First-principles data

[r²SCAN+rVV10] rhombohedral Ba3SmInS6 (space group R-3c), 600 K: 3rd-order/2nd-order force ratio in percent for thermal displacements with classical statistics = 26, 4ph percentage of the scattering rate of heat-carrying modes = 7, wave-like tunneling share of κL in percent = 24
[r²SCAN] morinite (NaCa2Al2(PO4)2(OH)F4·2H2O), 300 K: 3rd-order/2nd-order force ratio in percent for thermal displacements with classical statistics = 15, 4ph percentage of the scattering rate of heat-carrying modes = 7, wave-like tunneling share of κL in percent = 21
[r²SCAN] BaSr3Si2 (space group Pmc21), at 600 K: 3rd-order/2nd-order force ratio in percent for thermal displacements with classical statistics = 26, 4ph percentage of the scattering rate of heat-carrying modes = 21, wave-like tunneling share of κL in percent = 30
[r²SCAN] ferroelectric RbH2PO4, 300 K: 3rd-order/2nd-order force ratio in percent for thermal displacements with classical statistics = 15, 4ph percentage of the scattering rate of heat-carrying modes = 14, wave-like tunneling share of κL in percent = 28
[r²SCAN+rVV10] rhombohedral Ca6P3N (space group R-3), 600 K: 3rd-order/2nd-order force ratio in percent for thermal displacements with classical statistics = 25, 4ph percentage of the scattering rate of heat-carrying modes = 11, wave-like tunneling share of κL in percent = 25
[r²SCAN] chalcopyrite MgSiP2, 600 K: 3rd-order/2nd-order force ratio in percent for thermal displacements with classical statistics = 23, 4ph percentage of the scattering rate of heat-carrying modes = 13, wave-like tunneling share of κL in percent = 3
[r²SCAN] monoclinic CuScSe2 (space group C2/m), 300 K: 3rd-order/2nd-order force ratio in percent for thermal displacements with classical statistics = 22, 4ph percentage of the scattering rate of heat-carrying modes = 10, wave-like tunneling share of κL in percent = 6
[r²SCAN+rVV10] monoclinic Ba12FeSi3S20 (space group Pm), 600 K: 3rd-order/2nd-order force ratio in percent for thermal displacements with classical statistics = 26, 4ph percentage of the scattering rate of heat-carrying modes = 12, wave-like tunneling share of κL in percent = 36
[r²SCAN+rVV10] tetragonal CoCrS2 (space group P-4m2), 300 K: 3rd-order/2nd-order force ratio in percent for thermal displacements with classical statistics = 19, 4ph percentage of the scattering rate of heat-carrying modes = 12, wave-like tunneling share of κL in percent = 0.00
[r²SCAN] dolomite CaMg(CO3)2 (space group R-3), 300 K: 3rd-order/2nd-order force ratio in percent for thermal displacements with classical statistics = 13, 4ph percentage of the scattering rate of heat-carrying modes = 14, wave-like tunneling share of κL in percent = 5
[r²SCAN] trigonal CaGeWO6 (space group P-31c), 300 K: 3rd-order/2nd-order force ratio in percent for thermal displacements with classical statistics = 14, 4ph percentage of the scattering rate of heat-carrying modes = 5, wave-like tunneling share of κL in percent = 8
[r²SCAN] monoclinic V5Se4 (space group C2/m), 600 K: 3rd-order/2nd-order force ratio in percent for thermal displacements with classical statistics = 24, 4ph percentage of the scattering rate of heat-carrying modes = 7, wave-like tunneling share of κL in percent = 4
[r²SCAN+U] spinel CoRh2O4, 300 K: 3rd-order/2nd-order force ratio in percent for thermal displacements with classical statistics = 15, 4ph percentage of the scattering rate of heat-carrying modes = 6, wave-like tunneling share of κL in percent = 1
[r²SCAN+rVV10] CuAlP2Se6 (space group R3), at 300 K: 3rd-order/2nd-order force ratio in percent for thermal displacements with classical statistics = 17, 4ph percentage of the scattering rate of heat-carrying modes = 19, wave-like tunneling share of κL in percent = 5
[r²SCAN] Li2EuGeS4 (space group I-42m), at 600 K: 3rd-order/2nd-order force ratio in percent for thermal displacements with classical statistics = 27, 4ph percentage of the scattering rate of heat-carrying modes = 12, wave-like tunneling share of κL in percent = 17
[r²SCAN+rVV10] pyrite-type MgTe2, 300 K: 3rd-order/2nd-order force ratio in percent for thermal displacements with classical statistics = 21, 4ph percentage of the scattering rate of heat-carrying modes = 22, wave-like tunneling share of κL in percent = 2
[r²SCAN] NbFeSb half-Heusler, 300 K: 3rd-order/2nd-order force ratio in percent for thermal displacements with classical statistics = 11, 4ph percentage of the scattering rate of heat-carrying modes = 3, wave-like tunneling share of κL in percent = 0.00
[r²SCAN] monoclinic Li2Ti3O7 (space group P21/m), 300 K: 3rd-order/2nd-order force ratio in percent for thermal displacements with classical statistics = 15, 4ph percentage of the scattering rate of heat-carrying modes = 7, wave-like tunneling share of κL in percent = 17
[r²SCAN] orthorhombic Ca2CuO3 (space group Immm), 600 K: 3rd-order/2nd-order force ratio in percent for thermal displacements with classical statistics = 23, 4ph percentage of the scattering rate of heat-carrying modes = 15, wave-like tunneling share of κL in percent = 11
[r²SCAN] jeppeite (K2Ti6O13), 600 K: 3rd-order/2nd-order force ratio in percent for thermal displacements with classical statistics = 20, 4ph percentage of the scattering rate of heat-carrying modes = 12, wave-like tunneling share of κL in percent = 39
[r²SCAN] monoclinic BaLaBS4 (space group P21/m), 300 K: 3rd-order/2nd-order force ratio in percent for thermal displacements with classical statistics = 17, 4ph percentage of the scattering rate of heat-carrying modes = 17, wave-like tunneling share of κL in percent = 18
[r²SCAN] triclinic Ca2MnN3 (space group P-1), 300 K: 3rd-order/2nd-order force ratio in percent for thermal displacements with classical statistics = 15, 4ph percentage of the scattering rate of heat-carrying modes = 9, wave-like tunneling share of κL in percent = 9
[r²SCAN] ZnWN2 (space group P63mc), at 300 K: 3rd-order/2nd-order force ratio in percent for thermal displacements with classical statistics = 11, 4ph percentage of the scattering rate of heat-carrying modes = 10, wave-like tunneling share of κL in percent = 0.00
[r²SCAN] orthorhombic SrAl2(PO4)2F2 (space group P212121), 600 K: 3rd-order/2nd-order force ratio in percent for thermal displacements with classical statistics = 17, 4ph percentage of the scattering rate of heat-carrying modes = 14, wave-like tunneling share of κL in percent = 53
[r²SCAN] Ba2Sr2Y2Cu6O13 (space group Fmm2), at 300 K: 3rd-order/2nd-order force ratio in percent for thermal displacements with classical statistics = 20, 4ph percentage of the scattering rate of heat-carrying modes = 12, wave-like tunneling share of κL in percent = 28
[r²SCAN+U] orthorhombic NiMoO4 (space group Cmcm), 300 K: 3rd-order/2nd-order force ratio in percent for thermal displacements with classical statistics = 14, 4ph percentage of the scattering rate of heat-carrying modes = 5, wave-like tunneling share of κL in percent = 3
[r²SCAN] cubic Hg2Sb2O7 (space group Fd-3m), 600 K: 3rd-order/2nd-order force ratio in percent for thermal displacements with classical statistics = 20, 4ph percentage of the scattering rate of heat-carrying modes = 14, wave-like tunneling share of κL in percent = 22
[r²SCAN+rVV10] rhombohedral Li3LaTe3 (space group R-3), 300 K: 3rd-order/2nd-order force ratio in percent for thermal displacements with classical statistics = 24, 4ph percentage of the scattering rate of heat-carrying modes = 8, wave-like tunneling share of κL in percent = 4
[r²SCAN+rVV10] orthorhombic K2NaAlP2 (space group Ibam), 300 K: 3rd-order/2nd-order force ratio in percent for thermal displacements with classical statistics = 23, 4ph percentage of the scattering rate of heat-carrying modes = 8, wave-like tunneling share of κL in percent = 5
[r²SCAN] hexagonal SrGaPO (space group P63mc), 300 K: 3rd-order/2nd-order force ratio in percent for thermal displacements with classical statistics = 19, 4ph percentage of the scattering rate of heat-carrying modes = 9, wave-like tunneling share of κL in percent = 1
[r²SCAN] monoclinic SbO2F (space group C2/c), 300 K: 3rd-order/2nd-order force ratio in percent for thermal displacements with classical statistics = 15, 4ph percentage of the scattering rate of heat-carrying modes = 4, wave-like tunneling share of κL in percent = 1
[r²SCAN] monoclinic SrTi2O5 (space group C2), 300 K: 3rd-order/2nd-order force ratio in percent for thermal displacements with classical statistics = 14, 4ph percentage of the scattering rate of heat-carrying modes = 18, wave-like tunneling share of κL in percent = 46